compound, case, functional, remark, distance between the attacked Si and the N of the molecule [Å]
hydrogenated amorphous silicon carbonitride (SiCN:H) with 39% H (modelled as Si36N22C28H54), "reaction Si-CH3 + NH3 → Si-NH2 + CH4 of one molecule with one Si-CH3 bond, at one 1.85 Å bond picked for a low product, with the attacked Si bonded to 2 N and 2 C, and the leaving C to 3 H and 1 Si at angles of 108°, 110° and 114° to the bond, in the product", r2SCAN+rVV10, the glass is a bond-switching model, 1.70